the Mg-decorated Σ7(321)/[-111] STGB in fcc-Rh (taking the place of rhodium atoms, 3.7 solute atoms per square nanometre) was studied in LAK + Landauer transport (remark: the same calculation in r2SCAN missed its lab check on pure metals' clean boundaries; the solute changed the boundary's structure; may not be converged), where its increase in resistance-area product over the clean boundary equals 0.156 fΩ m², its RA product equals 0.650 fΩ m², its mean electron reflectivity equals 60.2 % and its Landauer G/A equals 0.9258 ×10¹⁵ S/m². Within PBEsol + SOC + Landauer transport, Zn solute at the Σ5 (310)[001] STGB in bcc W (taking the place of tungsten atoms, 6.3 solute atoms per square nanometre) (remark: the same calculation in r2SCAN missed its lab check on pure metals' clean boundaries; the solute changed the boundary's structure; may not be converged) is found to have an increase in resistance-area product over the clean boundary of 0.72 fΩ m², a RA product of 1.96 fΩ m², a mean electron reflectivity of 61.3 % and a Landauer G/A of 0.3124 ×10¹⁵ S/m². P at the Σ9 (114)[1-10] symmetric tilt boundary in face-centred cubic Ir (taking the place of iridium atoms, 0.8 solute atoms per square nanometre) was studied in r²SCAN + Landauer transport (remark: this method missed its lab check on pure metals' clean boundaries; a lower structure may exist; may not be converged), where its increase in resistance-area product over the clean boundary equals 0.019 fΩ m², its RA product equals 0.569 fΩ m², its mean electron reflectivity equals 53.8 % and its Landauer G/A equals 0.9449 ×10¹⁵ S/m². the Σ3 (111) symmetric tilt grain boundary about the [1-10] axis in CsCl-type NiAl, with Mg substituting for Ni (3.52 at/nm² of solute) was studied in LAK + Landauer transport (remark: the same calculation in r2SCAN missed its lab check on pure metals' clean boundaries; the solute changed the boundary's structure; may not be converged), where its increase in resistance-area product over the clean boundary equals 0.209 fΩ m², its RA product equals 0.927 fΩ m², its mean electron reflectivity equals 50.0 % and its Landauer G/A equals 0.5395 ×10¹⁵ S/m².